Formula, Symmetry, Method, Remark, Formation energy from the elements [eV/atom]
RuCu11, C2/m, HSE06, -, 0.10
BiY2FeO6, R3, HSE06, not the ground state, -2.48